Simulation summary

monoclinic H2 K1 Li1 Te2 (Pm) (+0.8% [001] uniaxial strain) was studied in DFT (PBE), where its lattice constant a equals 4.800 angstrom, its b equals 5.208 angstrom, its unit cell dimension c equals 7.229 angstrom, its theoretical density equals 2.889 g/cc, its nearest-neighbor distance averaged over all atoms equals 2.029 angstrom and its shortest Li–neighbor distance in the first coordination shell equals 2.343 angstrom.
monoclinic Cr1 Hf3 N6 Ti2 (Pm) was studied in DFT (r2SCAN) (remark: doubtful: it includes the strain energy of another functional's geometry), where its E_form equals -1.69 eV per atom.
orthorhombic Ni1 O1 S1 Sr1 (Pmmm) was studied in revPBE, where its density of electronic states g(E) within roughly 0.2 eV on either side of the Fermi level equals 0.729 states/eV per atom and its average band velocity magnitude at EF equals 2.831 10⁵ m/s.
tetragonal HZO (HfZrO4) (P-4m2) ((001) plane strained biaxially by +2%) was studied in WC, where its strain-induced change in total energy equals 15.74 meV per atom and its average in-plane stress (σxx + σyy)/2 (tensile > 0) equals 11.09 GPa.
trigonal Cd1 Hg1 S4 Zn2 (P3m1) was studied in PBEsol+D3, where its calculated bandgap equals 0.58 eV.
trigonal C1 Mo1 V1 (P3m1) ((11-20) plane strained biaxially by +0.5%) was studied in DFT (PBE), where its density of electronic states g(E) within roughly 0.2 eV on either side of the Fermi level equals 0.499 states/eV per atom, its average band velocity magnitude at EF equals 4.502 10⁵ m/s, its strain-induced change in total energy equals 0.941 meV per atom and its average in-plane stress (σxx + σyy)/2 (tensile > 0) equals 2.650 GPa.
Re4Te7S (Cm) was studied in rev-vdW-DF2, where its theoretical density equals 9.599 g/cc, its nearest-neighbor distance averaged over all atoms equals 2.621 angstrom, its lattice constant a equals 28.60 angstrom, its b equals 3.316 angstrom, its unit cell dimension c equals 6.234 angstrom and its conventional unit-cell parameter β equals 102.2 deg.
tetragonal Nb1 O6 Sc1 Sr2 (I4/m) was studied in DFT (r2SCAN), where its calculated minimum direct energy gap equals 3.532 eV.
Within TPSS, Cr2HfTiN4 (P2/m) (+1.2% shear strain between [100] and [010]) (remark: doubtful) is found to have a density of electronic states g(E) within roughly 0.2 eV on either side of the Fermi level of 0.244 states/eV per atom, a spin polarisation near the Fermi level of -78.20 % and a highest spin magnetic moment among all atomic sites of 2.336 Bohr magnetons.
monoclinic Cu2 O2 Pb1 (C2/c) ([001]–[010] shear strain: +3.38%) was studied in DFT (r2SCAN) (remark: doubtful), where its hole effective mass (harmonic mean over directions) equals 1.857 m_e.
trigonal Ge3 Si1 (P-3m1) was studied in Tersoff (force field), where its volume equals 21.9 Å^3/atom.
corundum V2O3 (R-3c) was studied in DFT (LDA), where its highest spin magnetic moment among all atomic sites equals 1.087 Bohr magnetons. In the lab, it shows an ordered moment of 1.2 μB (for V).
cubic STO (Pm-3m) (relaxed from Pmmm) was studied in DFT (PBE), where its energy difference ΔE with respect to the P4mm phase equals 1.35 meV per atom.
Within DFT (PBE), Ge4Si (C2/m) (-1.6% biaxial strain in the (100) plane) is found to have a calculated bandgap of 0.15 eV. In experiments on unstrained Ge0.8Si0.2 (alloy, Fd-3m), the band gap is 0.86 eV (single crystal).
Within DFT (PBEsol), tetragonal Ag1 Sb3 Ta2 (P-4m2) is found to have a volume of 20.3 Å^3/atom.
Within SevenNet-0 (machine-learned potential), tetragonal Co6 Nb1 Ti1 (P4/mmm) (ε = +2% along [001], all other strain components zero) is found to have a strain-induced change in total energy of 3.096 meV per atom and an axial stress under uniaxial loading (tensile positive) of 4.125 GPa.